{"compound": "AuGaSe2", "space_group": "P42/m", "system": "neutral Au-on-Se antisite, 32-atom cell, from the pure elements", "method": "PBEsol", "formation energy E_f [eV]": 2.2}
{"compound": "Au₃Ag₂In₂", "space_group": "C2/m", "system": "(100) facet, 9.2-Å-thick slab", "method": "PBEsol", "work function [eV]": 4.6}
{"compound": "scheelite-type zirconium silicate", "system": "Mg_{Zr} center, 1 in every 8 substituted", "method": "SCAN+rVV10", "net spin magnetic moment per cell [μ_B]": 1.998, "largest atomic spin magnetic moment [μ_B]": 0.180}
{"compound": "InAu₂Sb", "space_group": "P4/mmm", "system": "(110) facet, 5.6-Å-thick slab", "method": "PBEsol", "work function [eV]": 4.4}
{"compound": "In₂Al₂AsSb₃", "space_group": "P1", "system": "V_{Al} (q = 0) center (next to 2 As and 2 Sb), calculated in a cell of 32 atoms", "method": "optB88-vdW", "theoretical widest gap in the density of states around E_F [eV]": 0.525, "theoretical E_gap (HOMO-LUMO) [eV]": 0.000}
{"compound": "InAlPSb", "space_group": "R3m", "system": "(112̄0) facet, 6.3-Å-thick slab", "method": "PBEsol", "E_vac − E_VBM [eV]": 5.0}
{"compound": "Al₂VO₅", "space_group": "Cmcm", "system": "(001) facet, 4.8-Å-thick slab", "method": "N12", "work function [eV]": 3.8}
{"compound": "ScSbSe", "space_group": "P4/nmm", "system": "(110) facet, 8.0-Å-thick slab", "method": "r2SCAN", "average nearest-neighbor distance [Å]": 2.738, "extent of the slab's atomic coordinates along the surface normal [Å]": 5.751, "shortest interatomic distance [Å]": 2.574}
{"compound": "OsAl2", "space_group": "I4/mmm", "system": "(001) surface, 16.6 Å film", "method": "mTASK", "work function [eV]": 2.6}
{"compound": "low-pressure magnesium boron nitride", "system": "Zn_{Mg} center (4-fold site), dopant: Zn, 4.17%", "method": "HSE06", "unit cell dimension a [Å]": 3.531, "unit-cell parameter c [Å]": 16.00, "average of the 4 shortest interatomic distances from the doping site [Å]": 2.093, "relative change in volume per atom [%]": -0.246}
{"compound": "ε-indium monoselenide", "space_group": "P6̄m2", "system": "Re_{In} center (site 1 of 2), dopant: Re, 25%", "method": "SCAN+rVV10", "remark": "doubtful", "net spin magnetic moment per cell [μ_B]": 0.361, "largest atomic spin magnetic moment [μ_B]": 0.293}
{"compound": "NbPt₅Pd₂", "space_group": "I4/mmm", "system": "V_{Pt} (q = 0) center (next to 4 Nb and 8 Pt), calculated in a cell of 32 atoms", "method": "HSE06", "DOS within ~0.4 eV of E_F [states/eV per atom]": 0.540}
{"compound": "NbF4", "space_group": "I4/mmm", "method": "optPBE-vdW", "V/N [Å3/atom]": 14}
{"compound": "lithium thioindate", "space_group": "Pna2₁", "measured": "band gap 3.57 eV (298 K)", "method": "r²SCAN+rVV10", "theoretical widest gap in the density of states around E_F [eV]": 2.748, "theoretical E_gap (HOMO-LUMO) [eV]": 2.748}
{"compound": "Rh₃NiAl₄", "space_group": "P4/mmm", "system": "Al_{Ni} (q = 0) center, 32-atom simulation cell, with respect to the elemental phases", "method": "r2SCAN", "formation energy E_f [eV]": 1.6}
{"compound": "Ni₃InBi", "space_group": "P6̄m2", "method": "PBEsol", "DOS within ~0.2 eV of E_F [states/eV per atom]": 0.621, "G_VRH [GPa]": 44.04, "modulus of elasticity (Hill average) [GPa]": 118.5, "second-order elastic constant C11 [GPa]": 191.4, "second-order elastic constant C12 [GPa]": 133.4, "second-order elastic constant C13 [GPa]": 64.13}
{"compound": "HfIrCoAl", "space_group": "I4̄m2", "method": "r2SCAN", "second-order elastic constant C13 [GPa]": 154.1, "second-order elastic constant C33 [GPa]": 284.7, "second-order elastic constant C44 [GPa]": 114.5, "largest atomic spin magnetic moment [μ_B]": 1.288, "VRH Poisson's ratio": 0.299, "longitudinal wave velocity of the polycrystalline aggregate [km/s]": 5.003}
{"compound": "Mg3Ni4P4", "space_group": "C2/m", "system": "neutral B interstitial, 33-atom cell, from the pure elements", "method": "PBEsol", "formation energy E_f [eV]": 1.6}
{"compound": "K₂Ag₂ZrS₄", "space_group": "C2", "system": "Zr_{Ag} (q = 0) center (site 1 of 2), 36-atom simulation cell, with respect to the elemental phases", "method": "TM", "remark": "doubtful: it includes the strain energy of another functional's geometry", "formation energy E_f [eV]": -0.2}
{"compound": "NaLiC₂N₂", "space_group": "Pmc2₁", "method": "PET-OMat-S+D3(BJ) (machine-learned potential)", "remark": "doubtful: it relaxed to a cell whose proportions differ from the given one's by over 8%", "E_form [eV per atom]": -0.3}
{"compound": "Ag₃MnP₂O₈", "space_group": "P1̄", "system": "V_{O} (q = 0) center (site 4 of 4), calculated in a cell of 42 atoms", "method": "HSE06", "theoretical widest gap in the density of states around E_F [eV]": 2.076, "theoretical E_gap (HOMO-LUMO) [eV]": 2.076, "net spin magnetic moment per cell [μ_B]": 12, "largest atomic spin magnetic moment [μ_B]": 3.549}
{"compound": "SrTiNiAs2", "space_group": "I-4m2", "method": "HSE06", "theoretical electronic band gap [eV]": 0.5}
{"compound": "Sc2BiSbS4", "space_group": "C2", "method": "PBEsol", "theoretical electronic band gap [eV]": 0.0}
{"compound": "TiNbAl2", "space_group": "P4/mmm", "method": "r2SCAN", "unit cell dimension a [Å]": 3.990, "unit-cell parameter c [Å]": 4.091}